Simulation summary

| crystal | case | functional | remark | rise of the departing fragment (at 109.08 fs) [Å] | rise of the departing fragment (at 139.98 fs) [Å] | rise of the departing fragment (at 170.22 fs) [Å] | rise of the departing fragment (at 207.82 fs) [Å] | rise of the departing fragment (at 246.99 fs) [Å] |
|---|---|---|---|---|---|---|---|---|
| initially bare amorphous HfO2, then modified (O replaced by 2 F: 0.8 per nm²) | recoil ejection of Hf from the surface, kick along the outward normal to the Hf atom, which has 5 Hf-O and 1 Hf-F bonds to the surface and lies 1.08 Å below the highest atom, 1.19 nm² cell at 0 K, one trajectory after a recoil of 19.77 eV, the departing fragment being the kicked atoms with any ligands that hung on them, less any that have broken away | r²SCAN molecular dynamics | a learned potential made the glass | 3.51 | 4.00 | 4.50 | 5.03 | 5.51 |